DFT results

| Crystal | Case | Method | Remark | Standard deviation of the site-dependent formation energy for the charge state q = +1 [eV] |
|---|---|---|---|---|
| an O vacancy holding one H in amorphous In-Al oxide (In:Al = 2:1) | Fermi level at the conduction band minimum, against ½O2 and ½H2 | HISS | a learned potential made the glass; not checked against measurements | 0.24 |